Calculated properties

Calculations on HgZnGa4S8 (C2) (at 1.5 GPa) with DFT (PBE) yield a largest S–ligand distance in the first coordination shell of 2.546 Å and a volume change of -3.343 %.

Calculations on Cr1 Mo1 O3 S3 (Pm, No. 6) (under 1.5 GPa) with PBE+D3(BJ) yield a largest S–ligand distance in the first coordination shell of 2.146 Å and a volume change of -9.982 %.

Calculations on alpha-manganese sulfate ((100) biaxial strain, ε = +0.75%) with DFT (PBE) yield a largest S–ligand distance in the first coordination shell of 1.512 Å and a lattice strain perpendicular to the (100) planes of -0.450 %.

Calculations on ordered Mo$_{0.25}$W$_{0.75}$S$_{1.5}$Se$_{0.5}$ (Cm, No. 8) (+1.6% uniaxial deformation along [001]) with PBE+D3(BJ) yield a largest S–ligand distance in the first coordination shell of 2.427 Å and a strain averaged over the two transverse directions of -0.266 %.

Calculations on Bi1 Li2 S4 Sb1 (Pmma, No. 51) (under 1 GPa) with r2SCAN meta-GGA yield a largest S–ligand distance in the first coordination shell of 2.839 Å and a volume change of -1.580 %.

Calculations on ordered MoS$_{1.5}$Se$_{0.5}$ (C2/m, No. 12) ((100) biaxial strain, ε = -0.8%) with PBE+D3(BJ) yield a largest S–ligand distance in the first coordination shell of 2.399 Å and a lattice strain perpendicular to the (100) planes of 0.301 %.

Calculations on Nb3 S8 V3 (Pm, No. 6) ((100) biaxial strain, ε = -1.2%) with DFT (PBEsol) yield a largest S–ligand distance in the first coordination shell of 2.597 Å and a lattice strain perpendicular to the (100) planes of 1.028 %.

Calculations on Hf1 Pb1 S3 (Pnma, No. 62) with DFT (PBE) yield a largest S–ligand distance in the first coordination shell of 2.731 Å.

With r2SCAN+D3(BJ), we obtain for Bi1 Ir2 Nb1 S8 (Pmn2$_{1}$, No. 31) ((001) biaxial strain, ε = +1%) a largest S–ligand distance in the first coordination shell of 2.657 Å and a lattice strain perpendicular to the (001) planes of -0.944 %.

With DFT (PBEsol), we obtain for Na1 S2 V1 (C2/m, No. 12) ((001) biaxial strain, ε = +3%) a largest S–ligand distance in the first coordination shell of 2.452 Å and a lattice strain perpendicular to the (001) planes of -2.236 %.

Calculations on ordered W$_{0.25}$Mo$_{0.75}$S$_{2}$ (Imm2, No. 44) ((010) biaxial strain, ε = +1.2%) with PBE+D3(BJ) yield a largest S–ligand distance in the first coordination shell of 2.415 Å and a lattice strain perpendicular to the (010) planes of -0.399 %.

With DFT (PBE), we obtain for Ag2Cu2OS (Cmm2) a largest S–ligand distance in the first coordination shell of 2.358 Å.

With DFT (PBEsol), we obtain for ordered Mg$_{0.625}$Cd$_{0.375}$S (P222, No. 16) (-1% uniaxial deformation along [100]) a largest S–ligand distance in the first coordination shell of 2.523 Å and a strain averaged over the two transverse directions of 0.419 %.

With PBE+D3(BJ), we obtain for Mo2 S8 Ta1 W1 (Pmm2, No. 25) a largest S–ligand distance in the first coordination shell of 2.448 Å.

Calculations on Cl2 Li5 P1 S4 (Amm2, No. 38) ((001) biaxial strain, ε = -1%) with r2SCAN meta-GGA yield a largest S–ligand distance in the first coordination shell of 2.048 Å and a lattice strain perpendicular to the (001) planes of 0.738 %.